Computed values

PbNbS₃ (Pc) by r2SCAN → density 5.55 g/cm³, energy above competing phases 31 meV/atom, cohesive energy 4.60 eV/atom, states at Fermi level 0.45 per eV per atom
Rb2Au7 (P-3m1) by r2SCAN → shear modulus 20 GPa, Young's modulus 55 GPa
CsCu₂AuTe₂ (C2/m) by r2SCAN+rVV10 → energy above competing phases 42 meV/atom
SrLaCrO₄ (I4mm) by r2SCAN → shear modulus 89 GPa, Young's modulus 224 GPa
MnMoO₄·H₂O (P1̄) by r2SCAN+U+rVV10 → energy of formation -1.71 eV per atom
GdAu₄In (F4̄3m) by PBE → density 13.99 g/cm³, energy above competing phases 81 meV/atom, cohesive energy 3.49 eV/atom, states at Fermi level 0.25 per eV per atom
CsCuH₂ (I4/mcm) by r2SCAN → net moment 0.00 μB per atom
CsCoCl₄ (C2/c) by r2SCAN+rVV10 → volume 28.7 Å³ per atom
Cs₂CuO₂ (I4/mmm) by r2SCAN → largest atomic moment 0.40 μB, magnetisation 0.00 T
KCo₄O₈ (I4/m), u: 7.4, double counting: following, kelvin: 600 by PBEsol+DMFT at 600 K with U = 7.4 eV → magnetic ions' share of the states at the poorer edge of the gap by DMFT, taken as 0 if there is no gap or a wide band sets it 0.0 %
Zn₂Fe₃O₆ (C2/m) by r2SCAN+U → computed least direct gap 1.93 eV
CsGaH₂ (Cmcm) by HSE06 → computed least direct gap 1.58 eV